GGA-PBE predicts that Cr2DyBP in Cmcm has a formation energy of -0.5 eV per atom.

WC gives cementite-type tricobalt carbide (remark: doubtful: it includes the strain energy of another functional's geometry) a formation energy of 0.1 eV per atom. In experiments on Co3C (Pnma), the formation enthalpy is 4 kcal/mol (298 K).

rVV10 gives NbBiCa2O6 in Pmm2 a formation energy of -2.5 eV per atom.

rev-vdW-DF2 predicts that SnWS2Se2 in P3m1 has a formation energy of -0.3 eV per atom.

GGA-PBEsol gives SnAg2CSiO7 in P21/m a formation energy of -1.5 eV per atom.

GGA-PBEsol gives WTiO5 in I4mm a formation energy of -2.4 eV per atom.

PET-MAD-S 1.6 (machine-learned potential) predicts that GeSi4C in Cm has a formation energy of 0.2 eV per atom.

PET-MAD-S 1.6 (machine-learned potential) predicts that InBPAs in P-4m2 has a formation energy of 0.0 eV per atom.